Computed values

We ran r²SCAN+rVV10 on a surface O atom (bonded to Si, and to Hf of the adsorbate; 0.3 Å below the adsorbate-free surface's top heavy atom) beside the adsorbed product of the step O-H* + HfCl4 → O-HfCl3* + HCl on (0001) surface of α-quartz (SiO2) with 9.7 geminal silanol groups per nm² (coverage 0.70 per nm²) (remark: the product may have lower forms) and found that its r(O-Si) is 1.61 Å and its interatomic distance of the O-Hf bond (substrate to adsorbate) is 1.92 Å.